Computed values

r2SCAN+rVV10 gives the band of the C-H stretch of CH3 bonded to C (one mode per cell) at the reacting site before the step (O)2Hf(NEtMe)2* + H2O → (O)2Hf(NEtMe)(OH)* + HNEtMe (earlier: Hf(NEtMe)4 binds at O-H and loses NEtMe as HNEtMe, then the grafted group loses NEtMe as HNEtMe to another O-H) on amorphous SiO2 with 4.1 OH per nm² (1.5 nm² cell) (remark: not checked against measurements; one small patch, and a learned potential made the glass) an I_IR per cell (E ⊥ surface) of 0.9 km/mol.

rev-vdW-DF2 predicts that the band of the bend of OH bonded to Ga (the higher in wavenumber of 2 such; one mode per cell) at the reacting site after the step O-GaMe2* + H2O → O-GaMe(OH)* + CH4 (earlier: GaMe3 binds at O-H and loses Me as CH4) on a-InGaZnO4 terminated by OH at an areal density of 6.9 nm⁻² (cell area 1.2 nm²) (remark: not checked against measurements; one small patch, and a learned potential made the glass; the product may have lower forms) has an I_IR per cell (E ⊥ surface) of 0.0 km/mol.

PBEsol gives the band of the bend of IrH bonded to 9 Ir (mixed with the skeletal bend at CH bonded to two C and Ir; the lower in wavenumber of 2 such; one mode per cell) at the reacting site before the step C5H5* + H* → CpH (earlier: CpH dissociates at a bond to H) on clean Ir(111) (cell area 1.0 nm²) (remark: not checked against measurements) an I_IR per cell (E ⊥ surface) of 0.0 km/mol.

rev-vdW-DF2 predicts that the band of the bend of CH bonded to two C and Ru (mixed with the bend of CH bonded to two C; the 3rd highest in wavenumber of 6 such; 2 modes per cell) at the reacting site before the step C5H5* + H* → CpH (earlier: CpH dissociates at a bond to H) on bare Ru(0001) (1.0 nm² cell) (remark: not checked against measurements) has an I_IR per cell (E ⊥ surface) of 0.3 km/mol.